Simulation summary

compound & symmetry & method & result \\
\hline
VMoNi$_{6}$ & Pmm2, #25 & r2SCAN & (ρλ)_max (worst transport axis) 24.6 ×10⁻¹⁶ Ω m² \\
CuMg14NiO16 & P4/mmm & r2SCAN+U & conduction-band effective mass 4.10 mₑ \\